ligand-exchange pathway from ZrF$_4$ + Al(CH$_3$)$_3$ to Zr(CH$_3$)F$_3$ + Al(CH$_3$)$_2$F in the gas phase; collision-limit rate theory on CCSD(T)//ωB97X-D3(BJ) (remark: not checked against measurements; no saddle was found, and the real rate may be far lower; the pair may be trapped as a complex); log10 of an upper limit on the rate constant (cm³ molecule⁻¹ s⁻¹) at 100 °C in the high-pressure limit -10.3; log10 of an upper limit on the rate constant (cm³ molecule⁻¹ s⁻¹) at 200 °C in the high-pressure limit -9.9; log10 of an upper limit on the rate constant (cm³ molecule⁻¹ s⁻¹) at 300 °C in the high-pressure limit -9.7; log10 of an upper limit on the rate constant (cm³ molecule⁻¹ s⁻¹) at 400 °C in the high-pressure limit -9.6